Simulation summary

## α-cristobalite SiO2(101) slab bearing 4.9 single silanols (≡Si-OH) per square nanometer of surface, band of the O-H stretch of weakly hydrogen-bonded OH bonded to Si (the 2nd highest in wavenumber of 3 such; one mode per cell) at the reacting site after the step Hf-O-H* + TiCl4 → Hf-O-TiCl3* + HCl (earlier: HfCl4 binds at O-H and loses Cl as HCl, then H2O replaces the grafted group's Cl with OH, releasing HCl (three times)), in-plane cell area of 1.6 nm²
r2SCAN+rVV10 results
remark: the product may have lower forms
bond length averaged over the stretching bonds: 0.966 angstrom
Cartesian force constant of the bonded pair projected onto the bond axis: 47.3 eV/Å²
H···Cl hydrogen-bond length: 2.51 angstrom

## baddeleyite-type HfO2, vacancy-S pair (V(O)–S(O)), at O sites with 3 Hf neighbors (average 2.08 Å) and 3 Hf neighbors (average 2.08 Å), spin moment 1 μB in the +3 charge state and 0 μB in the +2 charge state, with the +2 charge state in a metastable structure
HISS results
remark: it has rearranged away from the named sites; one charge is never the lowest (negative U); such values missed their lab check
vertical transition energy for radiative electron capture, initial charge state +3: 3.60 eV
optical ionization energy (vertical) for electron detrapping from charge +2: 6.12 eV

## diamond cubic Si (Fd-3m), Sn on Si's site next to Zn on Si's site, in its lowest form at each charge
DFT-HSE06 results
defect level E(-1/-2) − Ev, hydrostatic strain with ΔV/V₀ = -1.5%: 0.944 eV
defect level E(-1/-2) − Ev, hydrostatic strain with ΔV/V₀ = +1.5%: 0.943 eV
CTL (-1/-2) from the valence band edge at -1% strain, [110] uniaxial loading, most favourable orientation: 0.908 eV
CTL (-1/-2) from the valence band edge at +1% strain, [110] uniaxial loading, most favourable orientation: 0.930 eV

## interstitial N in the Ru(10-11) subsurface, most favorable subsurface site in the 2.15–4.3 Å depth range for the most weakly adsorbed atom at a coverage of 4.5 N atoms per nm² (3 per supercell), the rest left on the surface
rev-vdW-DF2 results
lowest of the three vibrational frequencies of N (host atoms fixed): 416 cm^-1
frequency ν of the second stiffest of the three localized N modes with the host held fixed: 529 cm^-1
N local vibrational mode (LVM) frequency, highest of three, host frozen: 547 cm^-1